Computed values

With r2SCAN on HSE06 geometries, we obtain for substitutional C on the Al site adjacent to substitutional N on the O site (C(Al)–N(O)) in alpha-Al2O3 [R-3c] (charge +1, spin 1/2, about C1 symmetry, nucleus: Al with 5 O at 1.76 to 2.06 Å and 1 N at 2.13 Å, 2.13 Å from the atom with the most spin) (remark: this charge is never the stable one) a ²⁷Al quadrupolar coupling constant of -6.17 MHz and a Voronoi spin population of the atom of -0.004 electrons.

With HSE, we obtain for B on Al's site next to a vacancy of Al in wurtzite AlN [P63mc] (charge 0, spin 3/2, about C1 symmetry, nucleus: Al with 4 N at 1.86 to 1.91 Å, 5.28 Å from the atom with the most spin) (remark: the sign means little, as η is near 1) a ²⁷Al quadrupolar coupling constant of -2.73 MHz and a quadrupole asymmetry parameter of 0.91.